RPBE//r2SCAN+rVV10 predicts that the reaction NH3(g) → N(surface) + 3/2 H2(g) on N/Ru(0001) with 4.0 N atoms nm⁻² adsorbed on the originally clean surface (A = 0.76 nm² per surface cell) (remark: r2SCAN+rVV10 missed its lab check) has an average ΔE of reaction over the coverage range from zero to the present coverage of 0.18 eV.
r2SCAN predicts that a defect pair of a Zr dopant on a Hf site and an O monovacancy in monoclinic hafnium oxide (4-fold Hf-coordinated O site, mean distance 2.20 Å, total magnetic moment 0 μB for q = 0 and 1 μB for q = -1) (remark: the host also self-traps holes; such energies were too low in their lab check) has a vertical PL energy, valence band hole captured by the defect at q = -1 of 3.56 eV.
rev-vdW-DF2 predicts that a parallel bilayer of HfS2 on H-MoTe2 sliding from AbA BcA to AbA CaB stacking (sites lettered from the bottom, anions in capitals, strained to a common lattice) (remark: not checked against measurements; rough, as the gap is nearly or fully closed) has a change in the electrostatic potential step (top vacuum minus bottom vacuum) of 9.0 mV and a 2D switchable OOP polarization (half the absolute change in dipole moment per area) of 0.040 pC/m.
B2GP-PLYP-D3(BJ)//ωB97X-D3(BJ) predicts that the gas-phase dissociative ionization e⁻ + Ir(allyl)(CO)3 → Ir(CO)3⁺ + allyl + 2 e⁻ (remark: not checked against measurements) has a thermodynamic energy threshold E_thr at 0 K of 10.80 eV.
HSE06 on r2SCAN+rVV10 geometries predicts that a vdW heterobilayer (top layer PtSe2, bottom layer HfSe2, 0° twist, AbC BcA stacking) (anion positions in capital letters, lowest plane first, strained to remove the lattice mismatch) (remark: not checked against measurements) has a valence band edge Ev at the zone centre relative to the vacuum above the top surface of -6.033 eV, a fraction of the VBM probability density in layer 1 from the bottom of 90 %, a fraction of the VBM probability density in layer 2 from the bottom of 10 %, an E_CBM(M) − E_vac (top side) of -4.881 eV, a layer-resolved CBM weight (layer 1, numbered bottom to top) of 100 % and a layer-resolved CBM weight (layer 2, numbered bottom to top) of 0.00 %.
PBEsol gives the band of the bend of SiH bonded to three Si (2 modes per cell) at the reacting site after the step O-H* + HfCl4 → O-HfCl3* + HCl on Si(100)-2×1 saturated with one OH and one H per dimer (OH groups aligned on one side of the row) (A_cell = 1.2 nm²) (remark: not checked against measurements; the product may have lower forms; rough, from few k-points) an IR intensity per cell summed over both in-plane directions of 490 km/mol.
rev-vdW-DF2//r2SCAN+rVV10 gives the reaction [C2H5O]* + Ru(tmm)(CO)3 → [C2H5O]Ru(tmm)(CO)2* + CO (Ru(tmm)(CO)3 = tricarbonyl(trimethylenemethane)ruthenium) at a full inhibitor layer of ethanol (bound by EtOH + OH* → C2H5O* + H2O; 4.7 per nm²), less one molecule per cell, on amorphous Ta2O5 surface bearing 4.7 OH groups per nm² (slab cell with a surface area of 1.27 nm²) (remark: not checked against measurements; an unconfirmed saddle; one patch of a glass that a learned potential made; the slab has a lower form) an ETS relative to the separated reactants of 1.40 eV and a surface reaction barrier starting from the adsorbed state of 1.94 eV.
r2SCAN+rVV10 gives SiMe2(NMe2)2 adsorbed on bare cubic TaN(100), distorted (associative (non-dissociative) adsorption at 0.65 nm⁻²) (remark: partly dissociated, with a bond stretched by over 18%; the thin slab distorts; the surface is metastable, as it has a lower form) a shortest adsorbate–surface C–Ta distance of 2.81 Å, a shortest adsorbate–surface N–Ta distance of 2.29 Å, a shortest adsorbate–surface H–Ta distance of 2.27 Å, a shortest adsorbate–surface Si–N distance of 1.78 Å, a largest change in Si-N bond length on adsorption of 0.338 Å and a largest change in Si-C bond length on adsorption of 0.029 Å.